Calculated properties

Crystal & Space group & System & Functional & Remark & Calculated bandgap [eV] & measured \\
\hline
Nb₅V₅Pd₂ & Pmmm & 1:1 superlattice & SCAN & - & 0.00 & - \\
Ca₂PtRhSi₂ & P-4m2 & 1:1 superlattice & HSE06 hybrid DFT & - & 0.00 & - \\
BaCa₂SnO & P4/mmm & - & mBJ & - & 0.00 & - \\
InAl₂NAsP & Pm & 1:1 superlattice & revTPSS & - & 0.00 & - \\
BaMgPH & P3m1 & - & WC & - & 1.78 & - \\
ZnSnGePAs & P1 & - & BLYP & doubtful: the gap is so narrow that the bands may be crossed or inverted & 0.04 & - \\
aluminum diboride & P6/mmm & - & HSE12s & - & 0.00 & - \\
YOs₂ & Fd-3m & - & HSE06 hybrid DFT & - & 0.00 & YOs2 (C14, P63/mmc): band gap = 0 eV (a metal, no gap) \\
InAl₂PSb₂ & Imm2 & - & PBEsol+D3(BJ) & - & 0.80 & - \\
MoPt2-type VPt₂ & - & - & HSEsol+SOC & - & 0.00 & - \\
CuBSeS & I2₁2₁2₁ & 1:1 superlattice & DFT (PBEsol) & - & 1.51 & - \\
CVMo & P-3m1 & 4:4 superlattice & AM05 & - & 0.00 & CVMo (hexagonal): band gap = 0 eV (a metal, no gap) \\
LaGaTe₂ & Pmn2₁ & - & vdW-DF-cx & - & 1.26 & - \\
HfZrAl & Amm2 & 1:1 superlattice & DFT (PBEsol) & - & 0.00 & - \\
ordered CoSi₀.₅Ge₀.₅ & C2/m & 2:2 superlattice & DFT-LDA & - & 0.00 & - \\
Te2Se & - & sheet, two layers, turned 180°, Te over Te & HSE06+D3 & - & 0.65 & - \\
ordered CdSe₀.₅S₀.₅ & P3m1 & 2:2 superlattice & r2SCAN meta-GGA & - & 1.16 & - \\
Li₂GeTe₃ & Imm2 & - & HSE06 hybrid DFT & - & 0.61 & - \\
BaCa₂Mg & P4mm & - & HSE06 hybrid DFT & - & 0.00 & - \\
Sc₂HfTl & P4/mmm & - & DFT (PBEsol) & - & 0.00 & - \\
B2 HfRu & Pm-3m & - & MS-PBEl & - & 0.00 & - \\
CaIrPtSi₂ & P4/nmm & - & HSE06 hybrid DFT & - & 0.00 & - \\
BaSrAu₃Al₄As & Pmm2 & 1:1 superlattice & DFT-LDA & - & 0.00 & - \\
HfZrTi2Se2Te6 & Pm & 2 + 2 superlattice & HSE06+D3(BJ) & - & 0.00 & - \\
AgAuIn₄ & P-6m2 & 1:1 superlattice & HSE06 hybrid DFT & - & 0.00 & - \\
U₂CuNiP₄ & P2₁/m & 2:2 superlattice & HSE06 hybrid DFT & - & 0.00 & - \\
CeSnO4 & P4/mmm & 1 + 1 superlattice & r2SCANh & - & 1.98 & - \\
HfZrNi₂Au₂Si₄ & P-4m2 & 2:2 superlattice & r2SCAN-L & - & 0.00 & - \\
Hf₄InGaC₂ & R-3m & 1:1 superlattice & WC & - & 0.00 & - \\
SrPtSn₂Ge & I4mm & - & DFT-LDA & - & 0.00 & - \\
LaCuZn₂Ge & Imm2 & - & r2SCAN meta-GGA & - & 0.00 & - \\
Sr₂MgZnP₂F₂ & P-4m2 & 1:1 superlattice & HSE06 hybrid DFT & - & 2.37 & - \\